When Cs₄PtAu₃ [#12] is calculated with r²SCAN+rVV10, for the best-conducting or the mean polarisation, the lowest plasmon energy ħω_p (highest-conductivity or averaged polarization) is 4.54 eV.
We ran r²SCAN, for the best-conducting or the mean polarisation on In₃NbMoS₄ [#156] and found that its lowest plasmon energy ħω_p (highest-conductivity or averaged polarization) is 9.03 eV.
We ran PBE, for the best-conducting or the mean polarisation on MgPt4Al4 [R-3m] (wavelength: 633, thickness: 10) and found that its lowest plasmon energy ħω_p (highest-conductivity or averaged polarization) is 18.74 eV.
When Sc₂InC MAX phase is calculated with r²SCAN, for the best-conducting or the mean polarisation (remark: above a zero of ε1 at 2.76 eV that is too damped to count), the lowest plasmon energy ħω_p (highest-conductivity or averaged polarization) is 12.48 eV.